DFT results

r2SCAN on HSE06 geometries predicts that the S–Ga complex (SGe–GaGe) in diamond-cubic Ge [Fd-3m] (at the measured lattice, charge 0, spin 1/2, about C3v symmetry, nucleus: Ge with 4 Ge at 2.45 to 2.46 Å, 2.45 Å from the atom with the most spin, mean of 6 alike) (remark: the cell is far too small for this state; sensitive to the k-mesh; the isotropic part lacks core polarization) has an a_iso(⁷³Ge) of -7.91 MHz and a ⁷³Ge anisotropic hf coupling A_aniso (A∥ = A_iso + 2A_aniso) of -0.45 MHz. DD-PBE0 on HSE06 geometries gives Tc on Si's site in zinc-blende SiGe [F-43m] (an ordered alloy, charge 0, spin 1/2, about D2d symmetry, nucleus: Ge with 3 Si at 2.40 to 2.41 Å and 1 Tc at 2.42 Å, 2.42 Å from the atom with the most spin, mean of 4 alike) (remark: the isotropic part lacks core polarization) an a_iso(⁷³Ge) of 14.0 MHz and a ⁷³Ge anisotropic hf coupling A_aniso (A∥ = A_iso + 2A_aniso) of 0.95 MHz. DD-PBE0 on HSE06 geometries predicts that substitutional Ti on the Ge site (TiGe) in α-quartz GeO₂ (charge +1, spin 1/2, about C1 symmetry, nucleus: Ge with 4 O at 1.71 to 1.85 Å, 1.85 Å from the atom with the most spin) (remark: a lower, rearranged state exists; the isotropic part lacks core polarization) has an a_iso(⁷³Ge) of 11.7 MHz and a ⁷³Ge anisotropic hf coupling A_aniso (A∥ = A_iso + 2A_aniso) of 0.42 MHz.